First-principles data

1. CoMo3Zr2 (P6_3/mmc, #194): DFT-r2SCAN bulk modulus B_0 183 GPa
2. Ge2N6Sr5 (C2/c, #15): DFT-r2SCAN density ρ 4.88 g cm⁻³, formation energy with respect to competing phases -24 meV/atom, atomization energy per atom 4.30 eV atom⁻¹
3. Nb4Sb4Ta (110) surface (I4/m, #87): DFT-r2SCAN surface energy 0.75 J/m2
4. Fe3Pd (Fm-3m), (211) surface: DFT-r2SCAN electron work function 4.25 eV
5. zincblende GaP (F-43m, #216), start: r²SCAN: GW (G₀W₀@r2SCAN) computed band gap E_g 2.40 eV [experimental value: band gap = 2.25 eV (zincblende, indirect)]
6. Co5Fe2Ge (Pbam, #55): DFT-r2SCAN bulk modulus B_0 187 GPa
7. K2MnP2 (Ibam): DFT-r2SCAN bulk modulus B_0 25 GPa
8. Tl2Ru2O7 (Fd-3m): DFT-r2SCAN computed E_g^dir 0.14 eV
9. Ca5Al2Sb6 (Pbam), interstitial H: the study of a defect (r2SCAN+rVV10, against HSE06's band edges) formation energy of the defect with the Fermi level at mid-gap, under growth conditions that favour it 1.30 eV
10. NaBiSe2 (R-3m), neutral Se vacancy: r2SCAN+rVV10 change in net magnetic moment per vacancy 0.00 Bohr magnetons
11. Ag8PbCd3Si4Te8Se8 (C2): G₀W₀@r2SCAN (with r2SCAN's spin-orbit coupling added) computed direct QP gap (G₀W₀+SOC) 1.49 eV, lowest direct bandgap relative to the fundamental bandgap (one-shot GW with spin-orbit interaction) 0.00 eV
12. Ba16O15Cl (Im-3m): r2SCAN0 computed band gap E_g 0.00 eV
13. TmPtGa5 (P4/mmm), (112) surface: RPBE RPBE molecular adsorption energy of H2 -0.08 eV
14. Cu2HgSnTe3S (Cm), (001) surface: RPBE (remark: relaxed again to a volume 9% larger than its try's) RPBE-calculated hydrogen adsorption energy ΔE_H* 0.52 eV
15. NbS4W (Pm, #6): r2SCAN+D4 interlayer slip barrier per unit area 1.62 meV/Å², sliding barrier ΔE_slide (larger value if there are two inequivalent gaps) 1.62 meV/Å²
16. CsY3O5 (Pnma): DFT-HSE06 computed E_g^dir 5.45 eV
17. Cu2BeSnTe4 (I-4), neutral Te vacancy, Te-rich: DFT-HSE06 energy of formation 1.79 eV
18. Ag15Ga16S8Se24Tl (P1, #1), gap: HSE06, wavelength: 589, thickness: 500: DFT-r2SCAN computed Kane energy at the minimum direct band gap 0.33 eV
19. Ag8Al4Sr (I4/mmm, #139), neutral aluminum monovacancy, Al-rich: DFT-r2SCAN energy of formation 1.17 eV
20. Cu2Al2Te3Se (C2): DFT-HSE06 computed E_g^dir 2.03 eV, computed E_g (with SOC) 1.87 eV
21. CaRh5Sc2Ti2 (P4/mmm, #123): DFT-r2SCAN rms group velocity of electrons at the Fermi energy 4.24 10⁵ m/s, plasma frequency ω_p along a 3.16 eV, Drude plasma frequency for E ∥ b 3.16 eV, ω_p,c 4.43 eV
22. Mg2Y Laves phase (20-21) surface: DFT-r2SCAN surface energy 0.98 J/m2
23. Co4Fe2GaSi (R-3m, #166): DFT-r2SCAN cell volume per atom 11.2 Å3/atom
24. AgInMg2S4 (Cm, #8): DFT-r2SCAN density ρ 3.52 g cm⁻³, formation energy with respect to competing phases 37 meV/atom, atomization energy per atom 3.65 eV atom⁻¹
25. BCo (Pnma, #62): DFT-r2SCAN density ρ 7.67 g cm⁻³, formation energy with respect to competing phases -126 meV/atom, atomization energy per atom 5.72 eV atom⁻¹, density of states at the Fermi level 0.11 per eV per atom [experimental value: density = 7.25 g/cm³ (orthorhombic)]
26. Ac2LiO6Ta (P2_1/c, #14): DFT-HSE06 computed band gap E_g 5.71 eV
27. Ca2FeIrO6 (P2_1/c, #14): DFT-r2SCAN bulk modulus B_0 172 GPa
28. YInO3 (P63cm): r2SCAN+rVV10 G 64 GPa, tensile modulus 170 GPa
29. Cu2CdSiS4 (Pmn21): a search for surface states (r2SCAN) computed in-gap extent of unoccupied surface states below the bulk CBM 0.00 eV, computed in-gap extent of occupied surface states above the bulk VBM 0.00 eV, computed total extent of surface states into the band gap 0.00 eV
30. VSiO3 (C2/c), (110) surface: DFT-r2SCAN H adsorption energy (r2SCAN) -0.98 eV, N adsorption energy (r2SCAN) -1.33 eV, E_ads(H) − E_ads(N) (r2SCAN) 0.351 eV
31. O15Pb5Ti3Zr2 (Pmm2, #25), nickel interstitial defect: r2SCAN, against HSE06's band edges donor depth below E_c 0.73 eV, ionisation energy of the defect's deepest level with respect to the closer band edge 1.36 eV
32. Ga2GeSe (I-42d, #122): HISS computed bandgap energy E_g from HISS 1.53 eV, computed difference between the lowest direct and fundamental band gaps (E_dir − E_g) in HISS 0.00 eV